Computed values

vdW-DF-cx predicts that CrFePtPd (No. 25) (+3.38% shear strain between [001] and [010]) has a mean density of states in a window of roughly ±0.4 eV centred on E_F of 0.941 states/eV per atom and a largest local spin magnetic moment μ_spin of 2.874 μ_B.